Computed values

crystal & case & method & remark & result \\
\hline
(101) surface of α-cristobalite SiO$_2$ with a single-silanol density of 4.9 nm⁻² & C atom (in C4H13N2OV; bonded to 3 H and N; one of 4 alike) of the adsorbed product of the step O-V(NMe2)3* + H2O → O-V(NMe2)2(OH)* + HNMe2 (earlier: V(NMe2)4 binds at O-H and loses NMe2 as HNMe2), coverage 0.61 per nm² & r2SCAN on r2SCAN+rVV10 geometries & the product may have lower forms & C Bader charge (ground state) 0.36 e; net Bader charge of the core-ionized carbon atom, core-hole charge included -0.75 e; core-hole-induced increase in the adsorbate's Bader electron count (overestimates CT) 0.10; max–min spread in initial-state C 1s chemical shifts among like atoms 0.42 eV \\
hydroxylated m-HfO$_2$($\bar{1}$11) surface with terminal OH, bridging OH and H$_2$O coverages of 2.3, 2.3 and 2.3 nm⁻² & C atom (bonded to 3 H and C; C-C 1.49 Å) of intact adsorbed acetylacetone (enol), coverage 0.76 per nm² & r2SCAN on r2SCAN+rVV10 geometries & at best metastable, as a reacted form is lower & C Bader charge (ground state) 0.02 e; net Bader charge of the core-ionized carbon atom, core-hole charge included -1.15 e; core-hole-induced increase in the adsorbate's Bader electron count (overestimates CT) 0.10 \\